Computed values

1. Co5P2Sc (Immm): DFT-r2SCAN mean Bader effective charge Q_B of Sc 1.64 e, mean Bader effective charge Q_B of Co -0.04 e, mean Bader effective charge Q_B of P -0.73 e
2. AuLa2 (I4/mcm): DFT-r2SCAN mean Bader effective charge Q_B of La 0.83 e, mean Bader effective charge Q_B of Au -1.67 e
3. Be2CsH2P (Cmcm): DFT-r2SCAN mean Bader effective charge Q_B of Cs 0.80 e, mean Bader effective charge Q_B of Be 1.63 e, mean Bader effective charge Q_B of P -2.31 e, mean Bader effective charge Q_B of H -0.87 e
4. CaPRu (P4/nmm): DFT-r2SCAN mean Bader effective charge Q_B of Ca 1.29 e, mean Bader effective charge Q_B of Ru -0.29 e, mean Bader effective charge Q_B of P -1.00 e